First-principles data

When a surface Cu atom (bonded to 9 Cu, and to Si of the adsorbate; level with the adsorbate-free surface's top heavy atom; one of 2 alike) beside reacted SiMe2Cl2 (split into C2H6ClSi (on Cu) and Cl (on Cu)) on pristine Cu(111) (coverage 1.14 per nm²) is calculated with RPBE ΔSCF on r²SCAN+rVV10 geometries (remark: its lab check passed, but had no case like this; other products may be lower), the Cu 2p3/2 binding energy (referenced to the Fermi level, calibrated to one measured line) is 932.85 eV and the ΔE_B(Cu 2p3/2) relative to the substrate line is 0.04 eV.